Calculated properties

Hf3PtS4Te4 (R3m)
functional: BEEF-vdW
electronic density of states near the Fermi level (within about 0.4 eV): 0.183 states/eV per atom

As2Ni8P (C2/m), (001) biaxial strain, ε = -0.8%
functional: SOGGA
electronic density of states near the Fermi level (within about 0.4 eV): 0.577 states/eV per atom

ordered La2Y2Sn0.5Ge1.5C (Amm2)
functional: r2SCAN
electronic density of states near the Fermi level (within about 0.4 eV): 0.224 states/eV per atom

GeNi3PdRu2Si2 (Ama2), at a pressure of 3 GPa
functional: PBEsol
electronic density of states near the Fermi level (within about 0.4 eV): 0.597 states/eV per atom

AgHfZr (P4/mmm)
functional: SG4
electronic density of states near the Fermi level (within about 0.4 eV): 0.636 states/eV per atom

AuCu2GeTe4 (P1)
functional: PBEsol
electronic density of states near the Fermi level (within about 0.4 eV): 0.410 states/eV per atom
total energy with respect to the I-42m-ordered phase: 3.390 meV/atom

C13H6Te12 (P-1)
functional: vdW-DF-cx
electronic density of states near the Fermi level (within about 0.4 eV): 0.121 states/eV per atom

Mn3Al5 (Cmmm), +0.75% biaxial strain in the (001) plane
functional: r2SCAN
electronic density of states near the Fermi level (within about 0.4 eV): 0.373 states/eV per atom
largest on-site spin moment: 3.021 μ_B

As4MoNb (P2/m)
functional: revTPSS
electronic density of states near the Fermi level (within about 0.4 eV): 0.367 states/eV per atom

Nb5Sn3C (P63/mcm)
functional: PBEsol
electronic density of states near the Fermi level (within about 0.4 eV): 0.590 states/eV per atom

Nb10Ta (C2/m)
functional: PBEsol
electronic density of states near the Fermi level (within about 0.4 eV): 1.383 states/eV per atom

VMo4S4Se6 (P3m1)
functional: rev-vdW-DF2
electronic density of states near the Fermi level (within about 0.4 eV): 0.505 states/eV per atom
spin polarization ratio near the Fermi energy: 0.52 %
largest on-site spin moment: 0.315 μ_B

AuNi4Cu4In3 (P3m1), at 3 GPa
functional: HSE06
electronic density of states near the Fermi level (within about 0.4 eV): 0.323 states/eV per atom

Hf3Co2Zr2Si5 (Pmm2)
functional: PBEsol
electronic density of states near the Fermi level (within about 0.4 eV): 0.699 states/eV per atom

Pd3Se7TaTe (Pm), +1.2% axial strain in the [001] direction
functional: HSE06+D3(BJ)
electronic density of states near the Fermi level (within about 0.4 eV): 0.297 states/eV per atom
strain energy per atom: 0.716 meV/atom
uniaxial stress (tension positive): 0.974 GPa

Pd2Si2U (I4/mmm), (001) biaxial strain, ε = +2.4%
functional: PBEsol
electronic density of states near the Fermi level (within about 0.4 eV): 1.574 states/eV per atom
strain energy per atom: 11.52 meV/atom
average in-plane stress (σ_xx + σ_yy)/2 (tensile > 0): 4.090 GPa

NbReS8TaZr (Cm)
functional: rev-vdW-DF2
electronic density of states near the Fermi level (within about 0.4 eV): 0.350 states/eV per atom

ordered ZrPtSe3.5Te0.5 (P3m1), +2.4% shear, axes [1-100] and [11-20]
functional: rev-vdW-DF2
electronic density of states near the Fermi level (within about 0.4 eV): 0.290 states/eV per atom
strain energy per atom: 1.894 meV/atom
σ_shear: 1.069 GPa

CoPt2W (I4/mmm), FM
functional: r2SCAN
electronic density of states near the Fermi level (within about 0.4 eV): 0.925 states/eV per atom
spin polarization ratio near the Fermi energy: -41.72 %
largest on-site spin moment: 1.571 μ_B

As4In8N3P (P3m1)
functional: OFR2
electronic density of states near the Fermi level (within about 0.4 eV): 0.117 states/eV per atom

MoNb2ReTe8 (P3m1)
functional: rVV10
electronic density of states near the Fermi level (within about 0.4 eV): 0.622 states/eV per atom
largest on-site spin moment: 0.292 μ_B

B4Lu2Pd5 (Fmmm)
functional: HSE06
electronic density of states near the Fermi level (within about 0.4 eV): 0.369 states/eV per atom

Sc5Ga3 (P63/mcm)
functional: r2SCAN
electronic density of states near the Fermi level (within about 0.4 eV): 0.973 states/eV per atom

ordered Hf0.625Zr0.375N (P2/m), (001) biaxial strain, ε = -1.5%
functional: PBEsol
electronic density of states near the Fermi level (within about 0.4 eV): 0.279 states/eV per atom
strain energy per atom: 8.382 meV/atom
average in-plane stress (σ_xx + σ_yy)/2 (tensile > 0): -7.707 GPa

ordered ScHf0.5Zr1.5Al3 (C2)
functional: PBEsol
remark: doubtful: it relaxed to a cell whose proportions differ from the given one's by over 8%
electronic density of states near the Fermi level (within about 0.4 eV): 0.763 states/eV per atom
configurational energy relative to the ordered Imm2 structure containing 33% unlike pairs: -2.890 meV/atom

C8MoSi7 (P3m1)
functional: M11-L
electronic density of states near the Fermi level (within about 0.4 eV): 0.120 states/eV per atom

MnZn2Al6 (P-62c)
functional: PBEsol+SOC
electronic density of states near the Fermi level (within about 0.4 eV): 0.463 states/eV per atom
largest on-site spin moment: 1.622 μ_B
largest absolute orbital contribution to an atom's magnetic moment: 0.006 μ_B

NiTi (P-3), +2.25% shear, axes [0001] and [1-100]
functional: HISS
electronic density of states near the Fermi level (within about 0.4 eV): 0.612 states/eV per atom

Ni3Pd3Sn2 (P21/m), +3% shear, axes [001] and [010]
functional: SG4
electronic density of states near the Fermi level (within about 0.4 eV): 0.696 states/eV per atom
strain energy per atom: 2.609 meV/atom
σ_shear: 1.936 GPa

Li14MnCuO9 (P3), +2% biaxial strain in the (0001) plane
functional: r2SCAN+rVV10
remark: doubtful: the cells may be in different spin or electronic states, so their differences needn't come from the stated change
electronic density of states near the Fermi level (within about 0.4 eV): 0.203 states/eV per atom
spin polarization ratio near the Fermi energy: 17.17 %
largest on-site spin moment: 3.750 μ_B

B4CrTi (P6/mmm)
functional: HSEsol
electronic density of states near the Fermi level (within about 0.4 eV): 0.252 states/eV per atom

CuMn7O8 (P4/mmm), with the lattice vectors of Mg7CuO8
functional: LDA
electronic density of states near the Fermi level (within about 0.4 eV): 0.508 states/eV per atom
spin polarization ratio near the Fermi energy: 23.78 %
largest on-site spin moment: 4.199 μ_B